DFT results

| Compound | Method | Remark | Thermochemical threshold energy at 0 K [eV] |
|---|---|---|---|
| gas-phase ionizing electron–PH2(SiH3) collision yielding H + PH(SiH3)⁺ + 2e with the ion in a rearranged structure | PBE0-D3(BJ)//ωB97X-D3(BJ) | not checked against measurements | 11.07 |